PET-OMat-S (machine-learned potential) predicts that PtCu [Cmmm] has a total energy with respect to the Pmmn structure of -9.38 meV per atom.